DFT results

According to r2SCAN+rVV10, amorphous Ge7Sb25Te68 (remark: a learned potential made the glass) has a specific mass of 5.79 g/cm³.

According to r2SCAN+rVV10, amorphous Ge49S51 (remark: a learned potential made the glass) has a specific mass of 3.67 g/cm³.

At the a learned potential level, amorphous Si68La26Ti6 oxynitride with 33% N shows a specific mass of 3.831 g/cm³, a total atom concentration of 72.671 atoms/nm³ and an average cation coordination number of 4.865.

According to r2SCAN+rVV10, amorphous Si24Ta19Al6Te51 oxide (remark: a learned potential made the glass) has a gravimetric density of 5.087 g/cm³, an elastic modulus (E) of 56.027 GPa, an average cation coordination number of 4.299, an average bond length of 1.866 Å and a formation energy of -2.040 eV per atom.

At the r2SCAN level, amorphous B33Co58Mn9 (remark: a learned potential made the glass) shows a specific mass of 7.71 g/cm³.

At the r2SCAN+rVV10 level, amorphous Zr0.5Ti0.39La0.11O1.945 (remark: a learned potential made the glass) shows a specific mass of 5.00 g/cm³.

At the r2SCAN level, amorphous Fe89Hf11 (remark: a learned potential made the glass; some cells are partly ordered) shows a specific mass of 8.84 g/cm³.

According to r2SCAN+rVV10, amorphous Si0.65Na0.3B0.05O1.525 (remark: a learned potential made the glass) has a specific mass of 2.40 g/cm³.

According to r2SCAN+rVV10, amorphous Ge8Sb36Te56 (remark: a learned potential made the glass) has a gravimetric density of 5.795 g/cm³, an elastic modulus (E) of 21.814 GPa, an average coordination number Z of 2.724, an average bond length of 2.852 Å and a formation energy of 0.018 eV per atom.

According to r2SCAN+rVV10, amorphous SiO₂-Al₂O₃-TiO₂ (16.3 mol% TiO₂ and 8.7 mol% Al₂O₃, balance SiO₂) (remark: a learned potential made the glass) has a specific mass of 2.42 g/cm³.

According to r2SCAN+rVV10, amorphous Al79Ti21 oxide (remark: a learned potential made the glass) has a specific mass of 3.38 g/cm³.

According to r2SCAN+rVV10, amorphous Sb49Ge13Se38 (remark: a learned potential made the glass) has a gravimetric density of 5.433 g/cm³, an elastic modulus (E) of 27.160 GPa, an average coordination number Z of 2.847, an average bond length of 2.682 Å and a formation energy of -0.055 eV per atom.

At the r2SCAN+rVV10 level, amorphous Sc0.46Al0.33La0.21O1.5 (remark: a learned potential made the glass) shows a specific mass of 4.31 g/cm³.

According to r2SCAN, amorphous Co66B24W10 (remark: a learned potential made the glass) has a gravimetric density of 9.916 g/cm³, an average coordination number Z of 11.915, an average bond length of 2.419 Å and a formation energy of 0.059 eV per atom.

At the r2SCAN+rVV10 level, amorphous Zr52Y48 oxide (remark: a learned potential made the glass) shows a specific mass of 5.26 g/cm³.

At the r2SCAN level, amorphous Fe53Co33Y14 (remark: a learned potential made the glass) shows a specific mass of 7.20 g/cm³.